First-principles data

formula	case	theory	remark	log10 of the uptake rate on Mo(110) over that on nitrided HfO2 (250 °C)	log10 of the uptake rate on Mo(110) over that on nitrided HfO2 (400 °C)	log10 of the uptake rate on Mo(110) over that on nitrided HfO2 (550 °C)
bare Mo(110) versus aminated monoclinic HfO2(001), with 3.8 bridging NH2 and 3.8 bridging OH per nm²	initial uptake of MoCl5 with no inhibitor, precursor at 10 Pa	transition-state theory on optB88-vdW//r2SCAN+rVV10 (no better than guessing on published processes)	r2SCAN+rVV10 missed its lab check on sticking probabilities; first steps on ideal surfaces, not a film's selectivity; the slab has a lower form; this approach missed its lab check on selectivity; uptake on Mo(110) may be too high	0.0	0.0	0.0